Computed values

TcGa2Sn (#64) / r2SCAN+rVV10 / upshift of the highest-wavenumber Raman line at 1% compressive linear strain 10.9 1/cm